Simulation summary

Ni<sub>2</sub>Fe<sub>3</sub> in C2/m, (1 1 0) facet, 3.8 Å film by DFT-PBEsol → γ<sub>surf</sub> 2.8 J/m²
orthorhombic chromium monoboride, (0 0 1) facet, 8.7 Å film by DFT-PBEsol (remark: doubtful) → near-Fermi-level density of states (DOS, window half-width ≈ 0.2 eV) 0.933 states/eV per atom
WMoSe4 in C2/m, sheet, 2 layers by PBE+D3(BJ) → VBM depth below vacuum 5.0 eV
Al<sub>2</sub>Ga in C2/m, neutral V<sub>Ga</sub> defect, 36-atom cell by DFT-PBEsol → mean outward relaxation of the nearest neighbours around the defect -0.072 Å, maximum atomic displacement in the host lattice 0.103 Å